DFT results

PBEsol on HSE06 geometries predicts that substitutional iron on the indium site in c-In2O3 (charge +1, spin 2, on the In site with 6 O at a mean 2.19 Å, about C2 symmetry, nucleus: In with 6 O at 2.12 to 2.39 Å, 3.85 Å from the atom with the most spin, mean of 2 alike) has an e²Qq/h of ¹¹⁵In of 241 MHz and a Voronoi spin population of the atom of 0.004 electrons.